crystal & symmetry & method & elastic shear modulus [GPa] & elastic modulus (E) [GPa] \\
\hline
thortveitite-type scandium pyrogermanate & - & r2SCAN & 61 & 161 \\
Rh3Sn2Bi & P-62m & r2SCAN & 45 & 120 \\
Ti$_{2}$Cu$_{7}$NaSe$_{8}$ & P$\bar{4}$m2, no. 115 & r2SCAN & 20 & 53 \\
Al$_{4}$PdNaAs$_{2}$ & R$\bar{3}$m, no. 166 & r2SCAN & 36 & 89 \\
Li13Cr3Mn2Si10HF10 & P4mm & r2SCAN & 82 & 193 \\
Ga$_{3}$Co$_{2}$Mn$_{5}$V$_{2}$ & I4mm, no. 107 & r2SCAN & 75 & 184 \\
Ti$_{3}$ZrB$_{8}$ & P6/mmm, no. 191 & r2SCAN & 259 & 580 \\
BiMg$_{3}$N & P6$_{3}$/mmc, no. 194 & r²SCAN+rVV10 & 54 & 132 \\